{"compound": "orthorhombic zirconium titanium oxide ZrTi3O8", "space_group": "Cmmm, #65", "system": "-1.6% biaxial strain in the (010) plane", "method": "PET-OMat-S (machine-learned potential)", "strain energy [meV per atom]": 10.67, "average in-plane stress (tensile positive) [GPa]": -9.856}
{"compound": "Ta5NbN3", "space_group": "Cm", "system": "-1% biaxial strain in the (001) plane", "method": "PET-MAD-S 1.6 (machine-learned potential)", "strain energy [meV per atom]": 2.252, "average in-plane stress (tensile positive) [GPa]": -2.801}